When NdMnNiGe2 in I-4m2 is calculated with r²SCAN, the enthalpy of formation is -0.7 eV/atom.
We ran r²SCAN+U on AlLi2BO4 in I-4 and found that its enthalpy of formation is -2.8 eV/atom.
When ScLaBr3Cl3 in R3 is calculated with GGA-PBE, the enthalpy of formation is -2.1 eV/atom.
We ran rev-vdW-DF2 on ErLiS2 in P-3m1 and found that its enthalpy of formation is -1.9 eV/atom.
We ran r²SCAN on Cr2BiTe4 in P2/m and found that its enthalpy of formation is -0.3 eV/atom.
When AgLa2RbSe4 in R-3m is calculated with r²SCAN+rVV10, the enthalpy of formation is -1.8 eV/atom.
We ran GGA-PBE on Ni7Si2P10 in C2/m and found that its enthalpy of formation is -0.4 eV/atom.
We ran r²SCAN+rVV10 on ordered ThTeBr0.5Cl1.5 in Cm and found that its enthalpy of formation is -2.0 eV/atom.
When AuCs5Se2 in P4/nmm is calculated with r²SCAN, the enthalpy of formation is -1.0 eV/atom.
When Ni2TiSi2 in I4/mmm (spin-paired calculation) is calculated with r²SCAN, the enthalpy of formation is -0.6 eV/atom.
When La2PCl3 in Pn-3m is calculated with r²SCAN+rVV10, the enthalpy of formation is -2.3 eV/atom.
When SnPdTh in R3m is calculated with r²SCAN, the enthalpy of formation is -0.9 eV/atom.
When Cr2NiO4 in I4_1md is calculated with r²SCAN, the enthalpy of formation is -2.0 eV/atom. In the lab, Cr2NiO4 (phase not stated) shows a formation enthalpy of -1392 kJ/mol (298 K).
We ran r²SCAN on Pt4YCe in F-43m and found that its enthalpy of formation is -1.1 eV/atom.
We ran r²SCAN on VPdBr4 in P2/m and found that its enthalpy of formation is -0.8 eV/atom.
When YK5O4 in I-42m is calculated with r²SCAN, the enthalpy of formation is -1.7 eV/atom.